transition-state theory on optB88-vdW//r2SCAN+rVV10 (no better than guessing on published processes) predicts that the initial uptake of tetrakis(tert-butoxo)hafnium after the inhibitor butanal (100 Pa; a full layer wherever it stays) on clean ruthenium (0001) versus OH-terminated amorphous HfO₂ (6.7 OH/nm²) (P_prec = 10 Pa) (remark: r2SCAN+rVV10 missed its lab check on sticking probabilities; first steps on ideal surfaces, not a film's selectivity; one patch of a glass that a learned potential made; this approach missed its lab check on selectivity; uptake on HfO2 is rough; uptake on Ru(0001) may be too high) has a log10 of the uptake rate on Ru(0001) over that on HfO2 (150 °C) of -13.1, a log10 of the uptake rate on Ru(0001) over that on HfO2 (250 °C) of -12.5 and a log10 of the uptake rate on Ru(0001) over that on HfO2 (350 °C) of -12.0.